Relaxed structures from a DFT study of these cases:
- an O vacancy with added 2 F near the interface of nitrided SiO2 on the polar faces of 4H-SiC
- an O vacancy near the interface of nitrided SiO2 on the polar faces of 4H-SiC

They can include metastable forms and reference structures, such as a clean host or a free molecule. Learned potentials proposed many of the starting structures, and made any amorphous part.

A periodic cell (C83F2H3N13O61Si122), relaxed in r2SCAN:
284
Lattice="11.0972 0 0 -0.4268 11.089 0 -0.4669 -0.38 26.8402" pbc="T T T"
C 7.991 0.701 0.549
C 2.033 2.057 0.717
C 3.329 7.295 0.701
C 0.231 7.945 0.679
C 10.136 2.935 0.808
C 6.348 6.561 0.802
N 5.015 1.381 0.924
C 1.23 5.058 0.863
N 8.391 8.793 0.891
N 5.417 9.568 0.879
N 2.463 10.254 0.943
N 10.556 10.973 0.9
N 7.108 3.615 0.964
N 4.205 4.288 0.96
N 9.264 5.829 1.01
Si 9.737 1.134 1.314
Si 5.036 7.872 1.34
Si 2.014 8.552 1.322
Si 10.064 9.29 1.29
Si 7.116 10.011 1.261
Si 1.588 0.325 1.367
Si 6.691 1.906 1.351
Si 3.767 2.593 1.357
Si 0.774 3.332 1.427
Si 8.789 4.138 1.435
Si 5.852 4.783 1.414
Si 2.961 5.52 1.421
Si 8.074 7.088 1.411
Si 4.149 10.763 1.366
Si -0.14 6.251 1.468
C 9.693 1.134 3.217
C 6.72 1.863 3.241
C 5.003 7.787 3.233
C 2.008 8.498 3.225
C 10.14 9.24 3.208
C 7.141 10.032 3.191
C 1.589 0.38 3.253
C 3.722 2.598 3.255
C 0.756 3.337 3.294
C 8.841 4.092 3.301
C 5.867 4.841 3.288
C 2.895 5.568 3.292
C -0.107 6.29 3.318
C 7.991 7.063 3.283
C 4.152 10.739 3.253
Si 8.85 10.488 3.848
Si 6.287 0.146 3.881
Si 3.298 0.876 3.893
Si 0.31 1.607 3.887
Si 8.417 2.356 3.891
Si 5.436 3.099 3.893
Si 2.464 3.834 3.912
Si 10.558 4.564 3.924
Si 7.566 5.333 3.921
Si 4.593 6.068 3.91
Si 1.604 6.79 3.908
Si 9.704 7.541 3.908
Si 6.713 8.304 3.874
Si 3.717 9.015 3.877
Si 0.735 9.739 3.873
C 6.285 0.142 5.782
C 3.299 0.878 5.787
C 0.309 1.61 5.778
C 8.421 2.354 5.784
C 5.441 3.099 5.784
C 2.456 3.838 5.796
C 10.557 4.572 5.803
C 7.565 5.328 5.802
C 4.589 6.066 5.796
C 1.597 6.794 5.798
C 9.698 7.54 5.794
C 6.706 8.286 5.778
C 3.717 9.01 5.781
C 0.737 9.738 5.772
C 8.846 10.482 5.755
Si 1.59 0.373 6.398
Si 9.699 1.113 6.394
Si 6.715 1.864 6.415
Si 3.736 2.605 6.41
Si 0.744 3.338 6.409
Si 8.841 4.087 6.407
Si 5.861 4.827 6.422
Si 2.884 5.566 6.416
Si -0.118 6.307 6.411
Si 7.989 7.052 6.42
Si 5.003 7.788 6.42
Si 2.015 8.516 6.425
Si 10.127 9.261 6.412
Si 7.138 10.003 6.409
Si 4.149 10.735 6.415
C 1.591 0.368 8.279
C 9.697 1.108 8.274
C 6.713 1.866 8.306
C 3.74 2.607 8.29
C 0.743 3.34 8.29
C 8.835 4.092 8.28
C 5.855 4.824 8.311
C 2.884 5.566 8.296
C -0.126 6.311 8.289
C 7.989 7.048 8.313
C 4.999 7.781 8.311
C 2.012 8.514 8.323
C 10.126 9.263 8.306
C 7.134 9.998 8.303
C 4.146 10.731 8.312
Si -0.11 -0.102 8.936
Si 7.993 0.633 8.935
Si 5.004 1.37 8.94
Si 2.041 2.082 8.889
Si 10.1 2.841 8.87
Si 7.138 3.596 8.937
Si 4.151 4.33 8.948
Si 1.17 5.098 8.893
Si 9.274 5.807 8.935
Si 6.279 6.55 8.946
Si 8.419 8.775 8.942
Si 5.427 9.499 8.948
Si 3.294 7.283 8.959
Si 0.298 8.025 8.954
Si 2.436 10.239 8.955
C 10.09 2.839 10.72
C -0.105 -0.094 10.843
C 7.993 0.636 10.834
C 4.997 1.369 10.835
C 2.048 2.071 10.751
C 7.143 3.6 10.832
C 1.169 5.109 10.755
C 9.276 5.803 10.838
C 6.279 6.548 10.842
C 8.42 8.782 10.836
C 5.419 9.487 10.848
C 4.151 4.332 10.857
C 3.284 7.274 10.866
C 0.283 8.021 10.864
C 2.428 10.232 10.867
Si 0.736 3.337 11.159
Si 9.713 1.147 11.443
Si 6.705 1.876 11.445
Si 8.87 4.067 11.445
Si 7.994 7.05 11.443
Si 1.593 0.397 11.506
Si 3.709 2.603 11.465
Si 5.869 4.825 11.482
Si 2.849 5.543 11.494
Si -0.118 6.279 11.495
Si 4.99 7.755 11.498
Si 1.988 8.499 11.493
Si 10.122 9.283 11.483
Si 7.125 10.002 11.459
Si 4.144 10.728 11.465
C 0.736 3.331 12.884
C 9.728 1.173 13.344
C 6.688 1.886 13.314
C 7.999 7.06 13.308
C 7.115 10.011 13.346
C 3.691 2.614 13.373
C 8.903 4.053 13.368
C 5.905 4.834 13.395
C 2.827 5.506 13.432
C -0.127 6.256 13.45
C 4.97 7.726 13.421
C 1.969 8.488 13.378
C 10.114 9.314 13.395
C 4.14 10.713 13.355
C 1.593 0.418 13.497
Si 6.259 0.16 13.948
Si 0.361 1.841 13.908
Si 8.408 2.36 13.938
Si 2.216 3.738 13.897
Si -0.372 4.386 13.912
Si 7.66 5.334 13.933
Si 3.684 8.986 13.938
Si 3.335 0.889 14.005
Si 5.426 3.13 13.993
Si 9.676 7.585 13.969
Si 6.7 8.266 13.979
Si 8.807 10.556 13.956
Si 4.554 5.965 14.061
Si 1.568 6.735 14.087
Si 0.719 9.746 14.082
C 0.74 3.303 15.206
H 6.711 8.262 15.46
O 3.637 0.969 15.629
O 8.389 2.189 15.579
O 7.932 5.461 15.55
O 3.484 8.945 15.562
O 8.557 10.739 15.594
N 6.303 0.405 15.691
O 4.553 5.68 15.701
N 9.493 7.783 15.682
N 5.382 3.103 15.755
N 0.733 9.43 15.832
N 1.628 6.795 15.865
Si 7.921 0.751 16.207
Si 5.059 1.46 16.286
H 0.727 3.277 16.295
Si 2.132 8.435 16.305
Si 8.968 6.328 16.445
Si 5.009 4.494 16.738
O 10.342 5.45 16.698
Si -0.629 8.78 16.712
Si 0.6 6.254 17.175
O 6.102 5.176 17.737
O 0.026 7.683 17.729
O 7.896 0.861 17.788
O 3.899 3.915 17.816
O 8.204 6.77 17.771
O 2.599 8.4 17.831
O 9.748 9.684 17.847
O 4.894 1.495 17.898
Si 6.853 6.356 18.548
O 1.143 5.645 18.599
Si 3.971 2.565 18.723
O 5.94 7.687 18.713
O 0.247 0.654 18.843
O 2.487 1.971 18.932
Si 9.986 10.468 19.238
Si 7.599 0.39 19.297
Si 2.451 8.84 19.365
O 6.005 10.346 19.36
O 2.039 10.404 19.35
Si 1.701 0.729 19.56
O 8.977 -0.247 19.808
Si 5.514 8.839 19.774
O 7.406 5.828 19.966
Si 0.65 6.366 20.01
O 3.922 8.784 20.02
O 7.397 1.748 20.15
O 10.108 6.202 20.087
O 1.408 7.823 20.092
O 4.618 2.748 20.178
O -0.398 9.809 20.578
Si 8.778 5.55 20.783
O 8.853 3.922 20.953
O 1.424 0.854 21.167
O 6.203 8.44 21.176
Si 7.853 2.713 21.383
O 1.132 5.628 21.371
Si 5.058 2.523 21.706
Si 0.201 10.679 21.836
O 6.448 3.336 21.937
O 5.432 0.994 22.126
F 4.439 5.717 22.172
O 8.609 6.24 22.227
O 7.607 10.388 22.18
O 8.59 1.824 22.525
Si 6.596 9.189 22.536
O 3.815 2.9 22.652
O 10.52 0.08 22.773
O 1.246 9.904 22.808
Si 8.957 0.321 23.011
Si 1.196 5.713 22.975
O 5.312 9.794 23.297
Si 5.272 0.22 23.541
O 1.72 4.279 23.476
Si 7.758 6.618 23.534
O 2.173 6.878 23.495
O 7.296 8.148 23.51
O 6.514 5.61 23.665
Si 4.935 5.797 23.681
O -0.199 6.038 23.708
O 3.713 0.213 23.889
Si 3.083 3.558 23.923
Si 2.035 10.335 24.165
O 4.537 7.245 24.287
O 4.163 4.627 24.497
O 8.617 -0.001 24.581
Si 2.997 7.492 24.729
O 6.133 0.874 24.772
O 8.626 6.539 24.875
O 2.595 9.029 24.916
O 1.501 0.094 25.146
O 2.612 2.513 25.06
Si 10.113 6.021 25.115
O -0.073 2.12 25.214
O 8.261 2.357 25.36
Si 7.592 0.857 25.512
O 9.971 4.445 25.494
Si 1.406 1.621 25.686
Si 9.727 2.886 25.831
O 2.716 6.694 26.115
O -0.235 7.108 26.11
F 5.969 6.121 26.22
H 0.805 4.68 26.613

A periodic cell (C83F2H3N13O61Si122), relaxed in r2SCAN:
284
Lattice="11.0972 0 0 -0.4268 11.089 0 -0.4669 -0.38 26.8402" pbc="T T T"
C 7.997 0.703 0.559
C 2.045 2.06 0.699
C 3.309 7.285 0.723
C 0.219 7.95 0.686
C 10.142 2.938 0.812
C 6.398 6.656 0.846
N 5.026 1.394 0.926
C 1.233 5.065 0.878
N 8.408 8.81 0.927
N 5.421 9.585 0.889
N 2.472 10.257 0.946
N 10.565 10.981 0.911
N 7.133 3.613 0.986
N 4.206 4.304 0.954
N 9.267 5.84 1.027
Si 9.743 1.139 1.322
Si 3.775 2.606 1.349
Si 5.877 4.811 1.339
Si 5.029 7.898 1.345
Si 2.012 8.557 1.331
Si 10.074 9.304 1.314
Si 7.124 10.021 1.277
Si 1.598 0.333 1.37
Si 6.703 1.915 1.36
Si 0.781 3.335 1.424
Si 8.8 4.143 1.446
Si 2.96 5.521 1.445
Si 4.156 10.777 1.372
Si -0.136 6.258 1.478
Si 8.106 7.116 1.476
C 9.698 1.142 3.224
C 6.726 1.872 3.248
C 3.729 2.612 3.25
C 5.88 4.872 3.248
C 5 7.803 3.238
C 2.008 8.51 3.233
C 10.15 9.253 3.228
C 7.144 10.043 3.204
C 1.598 0.393 3.257
C 0.763 3.342 3.294
C 8.852 4.101 3.31
C 2.9 5.573 3.307
C -0.098 6.3 3.329
C 8.017 7.081 3.326
C 4.156 10.753 3.259
Si 6.29 0.158 3.888
Si 3.305 0.891 3.894
Si 0.316 1.616 3.89
Si 8.424 2.366 3.896
Si 5.446 3.122 3.875
Si 2.469 3.84 3.916
Si 10.567 4.572 3.93
Si 7.574 5.344 3.923
Si 4.602 6.079 3.905
Si 1.611 6.799 3.916
Si 9.723 7.555 3.934
Si 6.717 8.317 3.885
Si 3.718 9.029 3.883
Si 0.742 9.753 3.883
Si 8.855 10.498 3.859
C 6.288 0.151 5.788
C 3.304 0.889 5.789
C 0.313 1.618 5.782
C 8.426 2.362 5.788
C 5.446 3.114 5.774
C 2.459 3.845 5.799
C 10.564 4.58 5.808
C 7.569 5.335 5.804
C 4.596 6.073 5.794
C 1.603 6.803 5.805
C 9.709 7.549 5.812
C 6.708 8.296 5.786
C 3.72 9.02 5.786
C 0.743 9.749 5.781
C 8.85 10.49 5.764
Si 1.595 0.383 6.401
Si 9.703 1.121 6.398
Si 6.718 1.876 6.412
Si 3.743 2.615 6.407
Si 0.749 3.345 6.412
Si 8.846 4.095 6.409
Si 5.865 4.836 6.422
Si 2.89 5.573 6.417
Si -0.111 6.313 6.42
Si 7.993 7.06 6.424
Si 5.005 7.795 6.422
Si 2.019 8.525 6.43
Si 10.133 9.271 6.421
Si 7.141 10.012 6.414
Si 4.153 10.744 6.418
C 1.594 0.375 8.282
C 9.699 1.114 8.277
C 6.715 1.874 8.304
C 3.744 2.613 8.288
C 0.746 3.345 8.293
C 8.837 4.098 8.282
C 5.858 4.83 8.311
C 2.887 5.571 8.296
C -0.122 6.316 8.295
C 7.991 7.053 8.316
C 5.001 7.786 8.313
C 2.014 8.52 8.326
C 10.129 9.271 8.313
C 7.136 10.005 8.306
C 4.148 10.737 8.313
Si -0.108 -0.095 8.938
Si 7.995 0.639 8.935
Si 5.006 1.376 8.939
Si 2.044 2.089 8.888
Si 10.102 2.847 8.871
Si 7.14 3.602 8.937
Si 4.154 4.336 8.947
Si 1.173 5.103 8.895
Si 9.277 5.812 8.937
Si 6.28 6.555 8.946
Si 8.421 8.781 8.943
Si 5.428 9.503 8.948
Si 3.296 7.288 8.959
Si 0.3 8.03 8.957
Si 2.438 10.244 8.956
C 2.049 2.075 10.75
C 10.09 2.842 10.722
C -0.106 -0.091 10.844
C 7.993 0.639 10.833
C 4.998 1.372 10.834
C 7.143 3.603 10.833
C 1.169 5.112 10.756
C 9.275 5.806 10.84
C 6.279 6.55 10.842
C 8.42 8.784 10.836
C 5.42 9.489 10.847
C 4.152 4.334 10.855
C 3.284 7.277 10.866
C 0.283 8.024 10.865
C 2.427 10.235 10.866
Si 0.736 3.34 11.158
Si 9.713 1.15 11.444
Si 6.705 1.878 11.443
Si 8.869 4.069 11.447
Si 7.993 7.052 11.442
Si 1.592 0.4 11.503
Si 3.709 2.606 11.461
Si 5.868 4.827 11.48
Si 2.849 5.546 11.491
Si -0.118 6.281 11.494
Si 4.99 7.756 11.497
Si 1.988 8.502 11.491
Si 10.122 9.286 11.482
Si 7.125 10.004 11.456
Si 4.145 10.73 11.46
C 0.733 3.332 12.883
C 9.726 1.174 13.346
C 6.687 1.884 13.311
C 7.997 7.06 13.306
C 7.114 10.009 13.342
C 4.138 10.711 13.347
C 3.689 2.613 13.367
C 8.9 4.053 13.372
C 5.901 4.832 13.394
C 2.824 5.506 13.426
C -0.131 6.256 13.448
C 4.968 7.724 13.421
C 1.967 8.489 13.375
C 10.112 9.314 13.393
C 1.589 0.418 13.491
Si 6.258 0.157 13.939
Si 0.36 1.842 13.907
Si 8.405 2.359 13.941
Si 2.215 3.739 13.894
Si -0.374 4.387 13.912
Si 7.655 5.333 13.93
Si 3.683 8.985 13.934
Si 3.33 0.886 13.991
Si 5.423 3.125 13.987
Si 9.672 7.586 13.966
Si 6.698 8.266 13.977
Si 8.805 10.555 13.955
Si 4.548 5.961 14.057
Si 1.565 6.735 14.079
Si 0.716 9.746 14.077
C 0.741 3.304 15.205
O 7.917 5.463 15.548
H 6.709 8.264 15.458
O 3.625 0.956 15.613
O 8.38 2.183 15.582
O 3.481 8.943 15.559
O 8.554 10.735 15.593
N 6.3 0.392 15.681
N 5.374 3.086 15.747
O 4.534 5.662 15.696
N 9.483 7.786 15.678
N 0.729 9.428 15.828
N 1.622 6.794 15.855
Si 7.914 0.742 16.206
Si 5.048 1.44 16.267
H 0.729 3.278 16.294
Si 2.128 8.433 16.297
Si 8.953 6.332 16.44
Si 4.991 4.472 16.728
O 10.326 5.449 16.682
Si -0.634 8.78 16.707
Si 0.59 6.248 17.154
O 6.086 5.157 17.72
O 0.015 7.674 17.718
O 7.883 0.841 17.789
O 3.887 3.883 17.807
O 8.181 6.77 17.763
O 2.593 8.397 17.823
O 9.752 9.682 17.846
O 4.865 1.45 17.872
Si 6.828 6.34 18.53
O 1.132 5.636 18.576
Si 3.958 2.525 18.703
O 5.902 7.66 18.708
O 0.218 0.652 18.877
O 2.468 1.959 18.954
Si 9.969 10.45 19.249
Si 7.575 0.352 19.292
O 5.975 10.315 19.341
O 2.019 10.396 19.344
Si 2.427 8.831 19.355
Si 1.68 0.716 19.58
Si 5.485 8.815 19.77
O 8.52 10.791 19.807
O 7.372 5.798 19.944
O 10.074 6.148 20.038
Si 0.614 6.361 19.974
O 3.893 8.759 20.026
O 4.663 2.678 20.131
O 1.368 7.82 20.063
O 7.363 1.693 20.163
O -0.416 9.785 20.585
Si 8.747 5.498 20.744
O 8.784 3.872 20.935
O 1.416 0.817 21.189
O 6.184 8.419 21.168
O 1.097 5.651 21.343
Si 7.801 2.662 21.397
Si 5.009 2.399 21.674
Si 0.189 10.64 21.852
O 6.378 3.237 21.973
O 5.403 0.884 22.128
O 8.601 6.181 22.191
O 7.578 10.367 22.197
O 8.574 1.793 22.531
O 3.646 2.696 22.484
Si 6.593 9.142 22.539
O 10.504 0.042 22.782
O 1.231 9.853 22.819
Si 1.153 5.666 22.948
Si 8.943 0.292 23.023
O 1.504 4.133 23.32
O 5.31 9.701 23.34
O 6.421 5.605 23.526
Si 7.726 6.553 23.477
O 2.248 6.726 23.479
O 7.332 8.101 23.483
Si 5.268 0.135 23.562
Si 2.901 3.436 23.699
O -0.194 6.087 23.724
O 3.716 0.12 23.936
O 3.916 4.628 24.009
Si 2.033 10.241 24.185
Si 5.16 5.491 24.5
O 8.618 -0.023 24.596
O 4.56 7.002 24.64
O 6.137 0.829 24.766
O 8.57 6.403 24.829
Si 2.982 7.342 24.768
O 2.544 2.467 24.947
O 2.605 8.901 24.873
Si 10.086 6.001 25.115
O 1.509 0.018 25.171
O -0.105 2.039 25.218
O 8.254 2.345 25.363
Si 7.591 0.842 25.52
O 10.02 4.414 25.487
Si 1.392 1.567 25.663
F 5.606 4.496 25.674
Si 9.728 2.862 25.831
O -0.324 7.125 26.115
O 2.547 6.615 26.162
F 6.278 6.6 26.307
H 0.816 4.695 26.629

A periodic cell (C83F2H3N13O61Si122), relaxed in r2SCAN:
284
Lattice="11.0972 0 0 -0.4268 11.089 0 -0.4669 -0.38 26.8402" pbc="T T T"
C 7.997 0.703 0.56
C 2.045 2.061 0.699
C 3.309 7.285 0.724
C 0.218 7.951 0.687
C 10.142 2.938 0.812
C 6.398 6.657 0.847
N 5.025 1.394 0.927
C 1.233 5.065 0.878
N 8.408 8.811 0.928
N 5.421 9.585 0.889
N 2.472 10.257 0.947
N 10.565 10.981 0.912
N 7.133 3.613 0.987
N 4.206 4.304 0.954
N 9.266 5.84 1.027
Si 9.743 1.139 1.322
Si 3.775 2.606 1.349
Si 5.877 4.811 1.339
Si 5.029 7.898 1.345
Si 2.012 8.557 1.331
Si 10.074 9.304 1.315
Si 7.124 10.021 1.278
Si 1.598 0.333 1.37
Si 6.702 1.915 1.36
Si 0.781 3.336 1.424
Si 8.8 4.143 1.447
Si 2.96 5.521 1.445
Si 4.156 10.778 1.372
Si -0.136 6.258 1.479
Si 8.106 7.116 1.477
C 9.698 1.142 3.224
C 6.727 1.873 3.248
C 3.729 2.612 3.25
C 5.88 4.872 3.248
C 5 7.803 3.238
C 2.008 8.51 3.234
C 10.15 9.253 3.228
C 7.144 10.043 3.204
C 1.598 0.393 3.257
C 0.763 3.342 3.294
C 8.852 4.101 3.31
C 2.9 5.573 3.307
C -0.098 6.3 3.329
C 8.016 7.081 3.327
C 4.156 10.753 3.259
Si 6.29 0.158 3.889
Si 3.305 0.891 3.895
Si 0.316 1.616 3.891
Si 8.424 2.366 3.896
Si 5.446 3.123 3.875
Si 2.469 3.84 3.917
Si 10.567 4.572 3.93
Si 7.575 5.345 3.923
Si 4.602 6.079 3.905
Si 1.611 6.799 3.917
Si 9.723 7.555 3.934
Si 6.717 8.317 3.886
Si 3.718 9.029 3.884
Si 0.742 9.753 3.884
Si 8.855 10.498 3.86
C 6.288 0.151 5.788
C 3.304 0.889 5.789
C 0.313 1.618 5.782
C 8.426 2.362 5.788
C 5.446 3.114 5.774
C 2.459 3.845 5.8
C 10.564 4.58 5.808
C 7.569 5.335 5.805
C 4.596 6.073 5.794
C 1.603 6.803 5.806
C 9.709 7.55 5.813
C 6.708 8.296 5.786
C 3.72 9.02 5.786
C 0.743 9.749 5.781
C 8.85 10.49 5.764
Si 1.595 0.384 6.402
Si 9.703 1.121 6.398
Si 6.718 1.876 6.413
Si 3.743 2.615 6.408
Si 0.749 3.345 6.412
Si 8.846 4.095 6.409
Si 5.865 4.837 6.422
Si 2.89 5.573 6.417
Si -0.111 6.314 6.421
Si 7.993 7.06 6.424
Si 5.005 7.795 6.422
Si 2.02 8.525 6.43
Si 10.133 9.271 6.421
Si 7.141 10.012 6.414
Si 4.153 10.744 6.418
C 1.594 0.375 8.282
C 9.699 1.114 8.277
C 6.715 1.874 8.305
C 3.744 2.613 8.288
C 0.746 3.345 8.293
C 8.837 4.098 8.282
C 5.858 4.83 8.311
C 2.887 5.571 8.296
C -0.122 6.316 8.295
C 7.991 7.053 8.316
C 5.001 7.786 8.313
C 2.014 8.52 8.326
C 10.13 9.271 8.313
C 7.136 10.005 8.306
C 4.149 10.737 8.313
Si -0.108 -0.095 8.939
Si 7.995 0.639 8.935
Si 5.007 1.376 8.939
Si 2.044 2.089 8.889
Si 10.102 2.847 8.871
Si 7.14 3.602 8.937
Si 4.154 4.336 8.947
Si 1.173 5.103 8.895
Si 9.277 5.812 8.938
Si 6.28 6.555 8.946
Si 8.421 8.781 8.943
Si 5.429 9.503 8.948
Si 3.296 7.288 8.959
Si 0.3 8.03 8.957
Si 2.438 10.245 8.956
C 10.09 2.842 10.722
C -0.106 -0.091 10.844
C 7.994 0.64 10.833
C 4.998 1.372 10.834
C 2.049 2.075 10.75
C 7.144 3.603 10.833
C 1.17 5.112 10.756
C 9.276 5.806 10.84
C 6.279 6.55 10.842
C 8.42 8.784 10.836
C 5.42 9.489 10.847
C 4.152 4.334 10.855
C 3.284 7.277 10.866
C 0.284 8.023 10.865
C 2.427 10.236 10.866
Si 0.736 3.34 11.159
Si 9.713 1.15 11.444
Si 6.705 1.878 11.443
Si 8.869 4.069 11.447
Si 7.994 7.052 11.442
Si 1.592 0.4 11.503
Si 3.709 2.606 11.461
Si 5.868 4.827 11.48
Si 2.849 5.545 11.491
Si -0.118 6.282 11.494
Si 4.99 7.756 11.497
Si 1.988 8.502 11.491
Si 10.122 9.286 11.482
Si 7.126 10.004 11.456
Si 4.145 10.73 11.46
C 0.733 3.332 12.883
C 9.726 1.174 13.346
C 6.687 1.884 13.311
C 7.997 7.059 13.306
C 7.115 10.009 13.342
C 4.138 10.711 13.348
C 3.689 2.613 13.367
C 8.9 4.053 13.372
C 5.901 4.832 13.394
C 2.824 5.505 13.426
C -0.13 6.256 13.448
C 4.968 7.724 13.421
C 1.968 8.489 13.375
C 10.112 9.314 13.393
C 1.589 0.417 13.491
Si 6.258 0.157 13.939
Si 0.36 1.842 13.907
Si 8.405 2.359 13.941
Si 2.215 3.738 13.894
Si -0.374 4.386 13.912
Si 7.655 5.333 13.93
Si 3.683 8.985 13.934
Si 3.331 0.886 13.991
Si 5.423 3.125 13.987
Si 9.672 7.586 13.966
Si 6.699 8.266 13.977
Si 8.805 10.555 13.955
Si 4.548 5.961 14.058
Si 1.565 6.735 14.079
Si 0.717 9.745 14.077
C 0.741 3.304 15.205
O 7.917 5.464 15.548
H 6.709 8.264 15.458
O 3.625 0.956 15.613
O 8.38 2.183 15.582
O 3.481 8.942 15.559
O 8.554 10.735 15.593
N 6.3 0.392 15.681
N 5.374 3.086 15.748
O 4.534 5.662 15.696
N 9.483 7.786 15.678
N 0.73 9.427 15.828
N 1.622 6.793 15.855
Si 7.914 0.742 16.206
Si 5.048 1.44 16.267
H 0.729 3.277 16.294
Si 2.128 8.432 16.297
Si 8.953 6.332 16.44
Si 4.991 4.472 16.728
O 10.326 5.449 16.682
Si -0.634 8.78 16.707
Si 0.59 6.247 17.154
O 6.085 5.157 17.721
O 0.015 7.673 17.718
O 7.884 0.842 17.789
O 3.886 3.883 17.807
O 8.179 6.771 17.762
O 2.594 8.394 17.822
O 9.754 9.684 17.846
O 4.865 1.45 17.872
Si 6.827 6.341 18.53
O 1.132 5.635 18.576
Si 3.958 2.524 18.703
O 5.9 7.66 18.707
O 0.215 0.654 18.88
O 2.468 1.958 18.953
Si 9.967 10.45 19.25
Si 7.574 0.35 19.291
O 5.972 10.316 19.338
O 2.015 10.394 19.339
Si 2.426 8.831 19.354
Si 1.679 0.716 19.579
Si 5.483 8.815 19.768
O 8.517 10.786 19.806
O 7.371 5.8 19.945
O 10.072 6.148 20.038
Si 0.613 6.361 19.974
O 3.891 8.76 20.027
O 4.661 2.678 20.131
O 1.367 7.82 20.062
O 7.362 1.691 20.163
O -0.417 9.785 20.587
Si 8.747 5.497 20.743
O 8.783 3.871 20.93
O 1.42 0.815 21.19
O 6.183 8.422 21.167
O 1.095 5.652 21.343
Si 7.801 2.661 21.396
Si 5.01 2.4 21.674
Si 0.19 10.64 21.853
O 6.379 3.238 21.971
O 5.402 0.885 22.128
O 8.602 6.175 22.192
O 7.578 10.368 22.197
O 8.575 1.795 22.531
O 3.648 2.699 22.485
Si 6.594 9.143 22.538
O 10.504 0.044 22.782
O 1.23 9.852 22.821
Si 1.153 5.667 22.949
Si 8.943 0.294 23.023
O 1.505 4.134 23.32
O 5.311 9.701 23.34
O 6.42 5.607 23.526
Si 7.726 6.552 23.476
O 2.249 6.726 23.479
O 7.335 8.101 23.479
Si 5.268 0.134 23.563
Si 2.901 3.437 23.701
O -0.194 6.088 23.725
O 3.716 0.119 23.935
O 3.914 4.629 24.016
Si 2.032 10.241 24.186
Si 5.16 5.492 24.503
O 8.618 -0.022 24.596
O 4.56 7.003 24.642
O 6.137 0.828 24.767
O 8.569 6.403 24.83
Si 2.981 7.342 24.769
O 2.543 2.467 24.947
O 2.603 8.901 24.875
Si 10.085 6.002 25.116
O 1.509 0.018 25.172
O -0.106 2.039 25.218
O 8.254 2.345 25.363
Si 7.591 0.842 25.52
O 10.019 4.415 25.487
Si 1.391 1.566 25.664
F 5.611 4.496 25.674
Si 9.728 2.862 25.831
O -0.325 7.125 26.116
O 2.547 6.615 26.162
F 6.277 6.6 26.308
H 0.816 4.695 26.629
